DFT results

Hf2RhNi (space group P4/mmm)
functional: r2SCAN
remark: doubtful
average electron speed at the Fermi level: 4.340 10⁵ m/s

W2RuPt (space group P4/mmm)
functional: LDA
average electron speed at the Fermi level: 6.445 10⁵ m/s

Sc2RhZn (space group P4/mmm)
functional: r2SCAN+rVV10
remark: doubtful
average electron speed at the Fermi level: 4.350 10⁵ m/s

MgVPd2 (space group P4/mmm)
functional: WC
remark: doubtful
average electron speed at the Fermi level: 3.461 10⁵ m/s

ZrZn (space group P4/mmm)
functional: HSE06
remark: doubtful
average electron speed at the Fermi level: 3.437 10⁵ m/s

TiAu2Al (space group Fm-3m), fixed TiAu2In cell
functional: PBEsol
average electron speed at the Fermi level: 3.934 10⁵ m/s

Ni2AuIn (space group P4/mmm)
functional: vdW-DF3-opt2
remark: doubtful
average electron speed at the Fermi level: 3.989 10⁵ m/s

ScRhNiZn (space group F-43m)
functional: mBEEF
average electron speed at the Fermi level: 3.436 10⁵ m/s

Lu2PdAg (space group P4/mmm), fixed Y2PdAg cell
functional: HSE06
remark: doubtful
average electron speed at the Fermi level: 7.752 10⁵ m/s

Y2PtIn (space group P4/mmm)
functional: BLYP
remark: doubtful
average electron speed at the Fermi level: 3.869 10⁵ m/s

AuInAg2 (space group P4/mmm)
functional: r2SCAN
remark: doubtful
average electron speed at the Fermi level: 10.15 10⁵ m/s

Rh (space group P63/mmc), -2% biaxial strain in the (0001) plane
functional: PBEsol
remark: doubtful
average electron speed at the Fermi level: 4.455 10⁵ m/s